Within r²SCAN, vacancy-trapped iodine in W (wolfram) in Pm$\bar{3}$n (energetically preferred site on the W sublattice) (remark: not checked against measurements; the small cell strains the interstitial, raising its energy) is found to have a log₁₀(N$_{vac}$/N$_{host}$) for a trapped I fraction of 0.5 at T = 100 °C of -144.3, a log₁₀(N$_{vac}$/N$_{host}$) for a trapped I fraction of 0.5 at T = 400 °C of -79.8 and a log₁₀(N$_{vac}$/N$_{host}$) for a trapped I fraction of 0.5 at T = 800 °C of -49.9.